## surface step Rh(CH2CHCH2)(CO)2* + O* → Rh(CH2CHCH2)(CO)* + CO2* on the (100) face of rhodium
harmonic transition-state theory on optB88-vdW//rev-vdW-DF2 results
remark: the same calculation in rev-vdW-DF2 missed its lab check on barriers; the saddle is only one stage's, and another may be higher; DFT didn't follow the whole path
log₁₀(k1/s⁻¹), forward step, per site with θ = 1 for each adsorbed reactant, T = 200 °C: 1.1
log₁₀(k1/s⁻¹), forward step, per site with θ = 1 for each adsorbed reactant, T = 300 °C: 3.1
log₁₀(k1/s⁻¹), forward step, per site with θ = 1 for each adsorbed reactant, T = 400 °C: 4.5
lg(k_rev/s⁻¹) at 300 °C, site-normalised, unit coverages: 7.5

## monoclinic HfO2 (space group P21/c), interstitial P, charge +3
r2SCAN + T-matrix results
remark: not checked against measurements; the defect's scattering is probably a little low; a charged defect's resonance can depend on the cell's size; the host's anharmonic force constants fit less well than usual
lowest phonon resonance frequency (sharp or broad resonance) in the scattering phase shifts: 4.5 THz

## zincblende boron nitride, Ni_B, spin state with total moment 2 μB for defect charge +1 and 3 μB for defect charge 0
DFT (r2SCAN) results
mass-weighted atomic displacement between the relaxed +1 and 0 charge states: 0.42 amu^½ Å
maximum ionic displacement between the +1 and 0 charge states: 0.04 Å

## Si(100)-(2×1), with one Br on each dimer atom, one impact of a neutral 25 eV He atom, incident along the normal, aimed at a point 0.1 Å from the highest Si atom, on a line that passes 0.77 Å from Br 2.1 Å above the top and 0.10 Å from Si at the top, slab at 0 K, at the moment of the greatest force on the projectile
r2SCAN molecular dynamics results
remark: the slab is thin for this impact; one trajectory, not a mean
depth z of the projectile (z = 0 at the topmost host atom, z > 0 below): -2.77 Å